Computed values

Compound & Space group & Case & Functional & Calculated band gap [eV] \\
\hline
monoclinic V2IrTe6(100) surface & No. 12 & slab thickness = 9.6 Å & HSEsol & 0.00 \\
ZrPd6Au2 & C2/m & (100) surface, 8.4 Å film & HISS & 0.00 \\